PBE predicts that Heusler MnCo$_{2}$Sb (space group Fm-3m) (remark: doubtful) has a density of states within about 0.2 eV of the Fermi level of 0.339 states/eV per atom and a spin polarisation near the Fermi level of 37.43 %. PET-OMAD-S (machine-learned potential) predicts that orthorhombic PtPd$_{2}$Ni$_{3}$Si$_{3}$ (space group Amm2) (+1.6% biaxial strain in the (010) plane, other dimensions held) has an energy relative to the unstrained cell of 8.386 meV/atom and a mean in-plane stress, positive in tension of 6.481 GPa.